Simulation summary

Q: What does rev-vdW-DF2 give for Ru in place of one Rh atom in the top plane of the stepped Rh(211) surface?
A: The height of Ru above the clean surface's top atoms is -0.05 Å, the displacement of Ru from the lattice site is 0.05 Å, the distance from Ru to the nearest Rh is 2.56 Å, the Bader charge of Ru is 0.14 e and the largest displacement of a host atom is 0.05 Å.

Q: What does rev-vdW-DF2 give for gaseous Au(C9H18N2)(hmds) (C9H18N2 has SMILES CC(C)N1[C-]=[N+](C(C)C)CC1) (from the crystal with space group C2/c, 2 formula units per primitive cell)?
A: The dipole moment is 8.86 D, the mean Au-C bond length is 1.983 Å and the mean Au-N bond length is 2.023 Å.

Task: estimate the r2SCAN result for an O atom (bonded to 1 In, 1 Ga and 1 Zn at 1.92 to 2.10 Å) in a-InGaZnO (In:Ga:Zn = 2:1:3) (defect-free, quenched sample 1) (remark: such values missed their lab check; a learned potential made the glass).
Answer: quadrupole coupling C_Q of ¹⁷O -3.40 MHz and field-gradient asymmetry η 0.88

Q: What does HSE06 on r²SCAN geometries give for an extra Na atom in amorphous MgSiO3 (charge +1, Fermi level at mid-gap, mean over cells' lowest sites) (remark: not checked against measurements; a learned potential made the glass; the glass settled further in some cells)?
A: The solution energy (against a free Na atom) is -3.45 eV.